Computed values

With r²SCAN+rVV10 + SOC, we obtain for free-standing 2H-MoS<sub>2</sub> monolayer with Pb at the S site (remark: such values missed their lab check) an acceptor ionization energy (0/-) of 1.37 eV, a (0/-) acceptor level below the conduction band of 0.36 eV, an absolute (0/-1) transition level (vacuum level = 0) of -4.75 eV, a (-/2-) double acceptor level above the valence band of 2.36 eV, a (-/2-) double acceptor level below the conduction band of -0.63 eV and an absolute (-1/-2) transition level (vacuum level = 0) of -3.76 eV.
Calculations on a single O<sub>2</sub>-for-Se substitution in freestanding 1L InSe with dielectric-dependent range-separated hybrid r²SCAN (remark: one charge is never the lowest in HSE06 (negative U); such values missed their lab check) yield an acceptor ionization energy (0/-) of 3.18 eV, a (0/-) acceptor level below the conduction band of 0.00 eV, an absolute (0/-1) transition level (vacuum level = 0) of -3.77 eV, a (-/2-) double acceptor level above the valence band of 2.75 eV, a (-/2-) double acceptor level below the conduction band of 0.43 eV and an absolute (-1/-2) transition level (vacuum level = 0) of -4.20 eV.